Simulation summary

crystal; space group; case; functional; remark; result
AlPS4; C2/m; sheet, 3 layers; r2SCAN+D4; -; mean electron effective mass 0.46 electron masses
NaSO4; P-1; -; LDA; -; calculated band gap 4.2 eV
HfRhScZn; F-43m; neutral missing Zn atom, 32-atom cell; r2SCAN+SOC; -; density of states within about 0.4 eV of the Fermi level 0.614 states/eV per atom
Pt2Pd3; I4/mmm; neutral Pt vacancy, 25-atom cell; r2SCAN; -; density of states within about 0.4 eV of the Fermi level 1.567 states/eV per atom
Hf3Zr2Se6Te4; P3m1; neutral Zr vacancy (site 2 of 2), 45-atom cell; HSEsol; -; density of states within about 0.4 eV of the Fermi level 0.106 states/eV per atom
PtTi(110) surface; P4/mmm; 5.9 Å film; PBEsol; -; surface energy 2.4 J/m²
AlGaPdRu; F-43m; Sn at the Ga position, 1 in 8; r2SCAN; -; "lattice constant a 6.061 Å; mean distance from the doped site to its 8 nearest neighbours 2.673 Å; change in volume per atom 1.718 %"
ordered AlP0.2As0.2Sb0.6(100) surface; Imm2; 8.4 Å film; PBEsol; -; calculated smallest direct gap 0.753 eV
Ir4Rh4Zn4Al3In; P-42m; -; r2SCAN; -; "shear modulus (Hill average) 107.7 GPa; Young's modulus (Hill average) 277.1 GPa; energy of mixing from IrRhZnAl and IrRhZnIn in the P-43m structure 17.98 meV/atom; Poisson's ratio (Hill average) 0.286; longitudinal speed of sound in a polycrystal 5.400 km/s; transverse speed of sound in a polycrystal 2.954 km/s"
ordered ScP0.25As0.25Sb0.5; P2/m; Sn at the As position, 1 in 4; r2SCAN+SOC; doubtful: it includes the strain energy of another functional's geometry; substitution energy 2.5 eV
AlSb3Zr5; P6_3/mcm; Hg at the Al position, 1 in 4; LDA; doubtful: it includes the strain energy of another functional's geometry; substitution energy 0.3 eV
AsCoO6Sr(11-20) surface; P312; 4.9 Å film; PBEsol+SOC; doubtful: it includes the strain energy of another functional's geometry; surface energy 0.7 J/m²